HSE06 run on Fe4CoGa2(0001) (space group R-3m), film thickness 5.8 Å finished: DOS within ~0.2 eV of E_F = 0.249 states/eV per atom, electron spin polarization in an energy window around E_F = -8.80 %, largest atomic spin magnetic moment = 3.024 μ_B